| Crystal | Space group | System | Method | Remark | Result |
|---|---|---|---|---|---|
| cubic double perovskite NbAlSr<sub>2</sub>O<sub>6</sub> | - | point defect As<sub>O</sub>, 1 out of 24 | r2SCAN meta-GGA | - | theoretical widest gap near the Fermi level 1.815 eV; theoretical gap between filled and empty levels 0.000 eV |
| SnCdRb<sub>2</sub>Cl<sub>6</sub> | R-3, rhombohedral | point defect Ca<sub>Rb</sub>, 1 out of 8 | r2SCAN+D3(BJ) | doubtful | substitution energy 0.02 eV |
| SnTaSSe<sub>3</sub> | Pm, monoclinic | freestanding sheet, number of layers: 2 | r2SCAN+D3(BJ) | doubtful | work function 5.28 eV |
| BiBO3 | P21/c | (001) surface, 7.9 Å film | r2SCAN meta-GGA | - | ionization potential 5.98 eV |
| L12 Cu<sub>3</sub>Pt | - | point defect Fe<sub>Pt</sub>, 11.1% Fe-doped | DFT (PBEsol) | - | lattice constant a 3.659 Å; mean distance from the doped site to its 12 nearest neighbours 2.558 Å; change in volume per atom -0.593 % |
| Pd<sub>6</sub>Y<sub>2</sub>PS<sub>7</sub> | R3, rhombohedral | two solute atoms far from each other | rSCAN | - | density of states within about 0.4 eV of the Fermi level 0.236 states/eV per atom |
| Ni<sub>2</sub>RhSc<sub>4</sub>(0001) slab | R-3m, rhombohedral | slab thickness = 21.6 Å | TASK | - | density of states within about 0.2 eV of the Fermi level 0.451 states/eV per atom |
| W<sub>2</sub>Nb<sub>4</sub>C<sub>5</sub> | C2, monoclinic | - | HSE06 hybrid DFT | - | density of states within about 0.4 eV of the Fermi level 0.322 states/eV per atom |
| BiCoRbCl<sub>6</sub> | P312, trigonal | - | HSE06 hybrid DFT | - | volume 32.5 Å³ per atom |
| Al<sub>7</sub>Ag<sub>4</sub> | P1, triclinic | neutral point defect N<sub>i</sub>, 33 atoms per supercell | HISS | - | density of states within about 0.4 eV of the Fermi level 0.249 states/eV per atom |
| CuNi<sub>2</sub>Mo | P4/mmm, tetragonal | point defect Al<sub>Ni</sub>, 1 out of 16 | HSE06 hybrid DFT | - | density of states within about 0.4 eV of the Fermi level 0.462 states/eV per atom |
| Mg7Au2In | I4/mmm | - | GAM | - | density of states within about 0.4 eV of the Fermi level 0.366 states/eV per atom |
| AgCo(11-20) slab | P3m1, trigonal | slab thickness = 6.7 Å | HSE06 hybrid DFT | doubtful: the cells may be in different spin or electronic states, so their differences needn't come from the stated change | density of states within about 0.2 eV of the Fermi level 0.233 states/eV per atom; spin polarisation near the Fermi level -5.58 %; largest spin moment on one atom 2.207 μB |
| TiNi2CuAl2 | Amm2 | neutral Al vacancy (next to 4 Al, 2 Cu, 6 Ni and 2 Ti), 24-atom cell, from the pure elements | PET-OMAD-S (machine-learned potential) | - | defect formation energy 1.98 eV |
| Al<sub>16</sub>Rh<sub>7</sub>Ti<sub>6</sub> | Fm-3m, cubic | neutral point defect V<sub>Ti</sub>, 29 atoms per supercell | DFT (PBEsol) | - | density of states within about 0.4 eV of the Fermi level 0.623 states/eV per atom |
| Al<sub>2</sub>InSc<sub>4</sub>N<sub>7</sub> | Cm, monoclinic | neutral point defect V<sub>N</sub> (site 5 of 7), 42 atoms per supercell | DFT (PBEsol) | - | theoretical widest gap near the Fermi level 0.857 eV; theoretical gap between filled and empty levels 0.000 eV |